DFT results

| Formula | Symmetry | Functional | Calculated widest gap near the Fermi level [eV] | Calculated gap between filled and empty levels [eV] |
|---|---|---|---|---|
| CsLaSTe | R3m | PBEsol+D3(BJ) | 1.600 | 1.600 |